Simulation summary

Sr3Pt2Si2 (Immm) by r2SCAN meta-GGA => per-atom electron population of the occupied Pt(5d) states 9.3, centroid of the occupied Pt 5d PDOS (E_F = 0) -3.43 eV, per-atom electron population of the occupied Si(3p) states 3.3, centroid of the occupied Si 3p PDOS (E_F = 0) -3.12 eV
MnInF5 (Immm) by r²SCAN+U => effective hole mass along the crystallographic c axis 2.1 m_e, m_h* along b 6.4 m_e, m*_h,a 16 m_e
manganese aluminum (Pmma) by r2SCAN meta-GGA => reflectance at 450 nm 50 %, reflectance at 550 nm 54 %, reflectance at 633 nm 60 %, reflectance at 650 nm 59 %
Rb2CaThS4 (P2/m) by r²SCAN+rVV10 => conduction-band effective mass 0.79 m_e
La2Se3 (R-3c) by r²SCAN+rVV10 => average volume per atom 33.2 Å3/atom
La5BiS4 (I4/mmm) by r²SCAN+rVV10 => shear modulus G 40.0 GPa, Young's modulus 102 GPa, ν 0.27, mass density 6.20 g/cm³, bulk modulus (K) 75.1 GPa, universal elastic anisotropy index 2.2
Pd7Sn (Fm-3m) by r2SCAN meta-GGA => DOS at E_F with SOC 0.99 per eV per atom
Sr2PuO5 (C2/c) by r²SCAN+U => energy above hull (E_hull) 0.0 meV/atom, mass density 6.48 g/cm³
SrZnOTe (Cmc21) by r2SCAN meta-GGA => average volume per atom 23.7 Å3/atom
Y4RuZn3 (Pmmm) by r2SCAN meta-GGA => ρλ figure of merit along the worst transport axis 21.2 ×10⁻¹⁶ Ω m²
Rb5AlMo4O16 (P1) by r2SCAN meta-GGA => E_form -2.31 eV/atom
Sc4BBr5 (C2/m) by r2SCAN meta-GGA => d_NN(Sc–B) 2.29 angstrom, d_NN(Sc–Br) 2.70 angstrom
EuAu2GeSi (I4mm) by r2SCAN meta-GGA => average volume per atom 20.0 Å3/atom
FrAgPaSe3 (Cmcm) by r²SCAN+rVV10 => magnetic moment per atom 0.00 μB per atom
Ba6Lu2W3O18 (R-3m) by r2SCAN meta-GGA => computed bandgap 3.08 eV
KBa3RhO6 (R-3c) by HSE06 hybrid DFT => computed minimum direct band gap 1.33 eV
Ni3OF5 (Amm2) by r²SCAN+U => energy above hull (E_hull) 68 meV/atom, mass density 4.81 g/cm³
MoNiPt14 (P4/mmm) by r2SCAN meta-GGA => ⟨V_Bader⟩(Mo) 11.8 Å³, ⟨V_Bader⟩(Ni) 9.9 Å³, ⟨V_Bader⟩(Pt) 15.6 Å³
Cs2SrNiF6 (Fm-3m) by r²SCAN+U shifted to the HSE06 gap => n(0) 1.55, high-frequency relative permittivity 2.39, refractive index n (λ = 589 nm) 1.56, ν_d 83, lowest photon energy with direct absorption coefficient α_dir ≥ 1 μm⁻¹ 6.87 eV, computed offset of the absorption onset above the band gap 0.24 eV
Ru4RhGa5 (P4/mmm) by r2SCAN meta-GGA => relative change in magnetic moment per unit volumetric strain, (dM/M)/(dV/V) 14.6, bulk modulus (K) 222 GPa
Tl4Ca3F10 (I4/mmm) by r²SCAN+SOC => valence-band spin-splitting energy 0.00 meV, k-linear spin-splitting coefficient of the valence band 0.00 eV Å, SOC-induced conduction-band spin splitting 0.00 meV, spin-splitting strength α in the conduction band 0.00 eV Å
CeY3S6 (P21/m) by r²SCAN shifted to the HSE06 gap => computed offset of the absorption onset above the band gap 1.33 eV, lowest photon energy with direct absorption coefficient α_dir ≥ 10 μm⁻¹ 4.07 eV, absorption coefficient at 589 nm from direct transitions 0.93 per μm, ideal solar cell efficiency for a 0.5 μm thick absorber with direct absorption only 12.6 %
NbRuSn (P-62m) by r2SCAN meta-GGA => ρλ figure of merit along the worst transport axis 44.8 ×10⁻¹⁶ Ω m²
Ba2IrPd3Sb4 (P-4m2) by r2SCAN meta-GGA => mass density 8.70 g/cm³